Calculated properties

## Hf2Ge (space group I4/mcm), Ti substituting for Hf, 1 in 16
HSE03 results
near-Fermi-level density of states (DOS, window half-width ≈ 0.4 eV): 0.340 states/eV per atom

## tetragonal Rh-Co-Ni-Al compound RhCoNiAl (space group I-4m2), neutral Ni_Al, 32 atoms per supercell
r2SCAN meta-GGA results
near-Fermi-level density of states (DOS, window half-width ≈ 0.4 eV): 0.772 states/eV per atom
spin polarisation of the electronic states near the Fermi level: -59.67 %
highest spin moment of any atom: 1.921 μB

## trigonal In2Ti4CO (space group P-3m1)
mBEEF results
near-Fermi-level density of states (DOS, window half-width ≈ 0.4 eV): 0.535 states/eV per atom

## cubic La-Rh-In compound La3RhIn4 (space group Im-3m)
LDA (VWN) results
near-Fermi-level density of states (DOS, window half-width ≈ 0.4 eV): 1.128 states/eV per atom

## monoclinic Ta4SbS7 (space group C2/m), two dopants in close proximity
HSE06+D3(BJ) results
near-Fermi-level density of states (DOS, window half-width ≈ 0.4 eV): 0.383 states/eV per atom

## IrCoSi (space group P4/nmm), Fe substituting for Ir, 1 in 8
HLE17 results
remark: doubtful: the cells may be in different spin or electronic states, so their differences needn't come from the stated change
near-Fermi-level density of states (DOS, window half-width ≈ 0.4 eV): 0.656 states/eV per atom
total spin magnetic moment of the cell: 13.63 μB

## Y4Fe4InGa (space group C2/m)
SOGGA11 results
near-Fermi-level density of states (DOS, window half-width ≈ 0.4 eV): 1.026 states/eV per atom

## PdZrWSe6, sheet
DFT-LDA results
near-Fermi-level density of states (DOS, window half-width ≈ 0.4 eV): 0.290 states/eV per atom